First-principles data

compound  symmetry  system  theory  remark  ⁹¹Zr Fermi contact term A_iso [MHz]
baddeleyite (zirconium dioxide)  -  (Al_Zr–H_i) defect complex, charge -1, spin 1/2, about C1 symmetry, nucleus: Zr with 7 O at 2.08 to 2.41 Å, with the most spin  DFT-HSE06  hardly checked against measurements for such a metal; this charge is never the stable one; much of the isotropic part may be the PAW potential's error; the isotropic part is numerically unsure by about 3 MHz; the orbital term is left out, and may be large; the isotropic part lacks core polarization  65.2
wurtzite AlN  P63mc  Zr on Al's site next to a vacancy of Al, charge -1, spin 1/2, about C1 symmetry, nucleus: Zr with 5 N at 1.93 to 2.52 Å, part of the defect, 4.27 Å from the atom with the most spin  r²SCAN on HSE06 geometries  the isotropic part is numerically unsure by about 3 MHz; the isotropic part lacks core polarization; in a test radical the isotropic part was over 25% off the all-electron value  0.00
HfZrO4  Pc  Al on Zr's site next to W on Hf's site, polar orthorhombic phase, Hf and Zr in alternate (001) planes, charge 0, spin 1/2, about C1 symmetry, nucleus: Zr with 7 O at 2.03 to 2.31 Å, 3.45 Å from the atom with the most spin  r²SCAN on HSE06 geometries  hardly checked against measurements for such a metal; the isotropic part is numerically unsure by about 3 MHz; the isotropic part lacks core polarization; in a test radical the isotropic part was over 25% off the all-electron value  -8.13
cubic yttria  Ia-3  (Zr_Y–Zr_Y) defect complex, charge -1, spin 1/2, on the Y site with 6 O at a mean 2.28 Å and the Y site with 6 O at a mean 2.28 Å, about C1 symmetry, nucleus: Zr with 6 O at 2.16 to 2.26 Å, part of the defect and with the most spin  DD-PBE0 on HSE06 geometries  hardly checked against measurements for such a metal; much of the isotropic part may be the PAW potential's error; the isotropic part is numerically unsure by about 3 MHz; the orbital term is left out, and may be large; the isotropic part lacks core polarization  -60.8
ferroelectric orthorhombic hafnia  -  (Sc_Hf–Zr_Hf) defect complex, charge 0, spin 1/2, about C1 symmetry, nucleus: Zr with 7 O at 2.02 to 2.29 Å, part of the defect, 3.73 Å from the atom with the most spin  r²SCAN on HSE06 geometries  the isotropic part is numerically unsure by about 3 MHz; the electron may be partly the host's own; the isotropic part lacks core polarization; in a test radical the isotropic part was over 25% off the all-electron value  1.19